Crystal  Symmetry  Theory  Density of states within about 0.2 eV of the Fermi level [states/eV per atom]  Drude plasma energy (mean over directions) [eV]  Drude plasma energy (in the basal plane) [eV]  Drude plasma energy (along c) [eV]  Resistivity times mean free path, ρλ (mean over directions) [10⁻¹⁶ Ω m²]  Resistivity times mean free path, ρλ (in the basal plane) [10⁻¹⁶ Ω m²]
SrPd2Sn2  I4/mmm  DFT (r2SCAN)  0.512  5.441  5.378  5.565  12.65  12.23